First-principles data

Task: estimate the r2SCAN+D3(BJ)-ATM result for Hg_Zn[0] (next to 2 S and 2 Se) in Hg2Zn2S3Se (space group Pm) (32-atom cell, from the pure elements) (remark: doubtful: it includes the strain energy of another functional's geometry).
Answer: energy of formation 1.3 eV

Q: What does PBEsol give for Sc_Nb in Ba3SrNb2O9 (space group P-3m1) (1 in 4)?
A: The total spin moment m_s of the cell is 1.984 μ_B and the maximum local spin moment is 0.458 μ_B.

Task: estimate the r²SCAN result for the (100) surface of CoPd5 (space group Cmmm) (7.6 Å film).
Answer: density of electronic states g(E) within roughly 0.2 eV on either side of the Fermi level 1.033 states/eV per atom and maximum local spin moment 2.394 μ_B

Q: What does r²SCAN give for Ti_Ga (site 2 of 3) in InGa5Sb6 (space group P2) (1 in 10)?
A: The total spin moment m_s of the cell is 1 μ_B and the maximum local spin moment is 0.936 μ_B.

Task: estimate the r²SCAN result for Ag5Cu4 (space group P-3m1).
Answer: length of lattice vector a 2.794 Å and c-axis lattice parameter 19.78 Å

Task: estimate the r²SCAN result for Y4Ag3Zn (space group P4/mmm).
Answer: length of lattice vector a 3.616 Å, c-axis lattice parameter 14.38 Å, calculated density 6.576 g/cm3, nearest-neighbor distance averaged over all atoms 3.118 Å and smallest interatomic separation 3.089 Å

Task: estimate the BEEF-vdW result for Nb2VSi2 (space group P4/mbm) (remark: doubtful: it includes the strain energy of another functional's geometry).
Answer: formation energy from the elements -0.6 eV/atom

Task: estimate the HISS result for the (100) surface of Ba2HgSbBi (space group Cmc21) (4.9 Å film).
Answer: valence band maximum below the vacuum level 3.0 eV

Task: estimate the r²SCAN result for Ti2Pt3 (space group Fmmm).
Answer: length of lattice vector a 4.688 Å, b-axis length 4.696 Å, c-axis lattice parameter 14.27 Å, calculated density 14.39 g/cm3, nearest-neighbor distance averaged over all atoms 2.652 Å and average nearest-neighbor distance around Ti (CN = 14) 2.930 Å

Q: What does r2SCAN+rVV10 give for a (100)-oriented Rb3Mn2Br7 surface (space group I4/mmm) (7.9 Å film) (remark: not the ground state)?
A: The maximum local spin moment is 4.610 μ_B.

Task: estimate the r²SCAN result for V3AsN (space group Cmcm).
Answer: formation energy from the elements -0.9 eV/atom

Task: estimate the rev-vdW-DF2 result for AgAuO2 (space group P21/m).
Answer: atomic volume 15 A^3/atom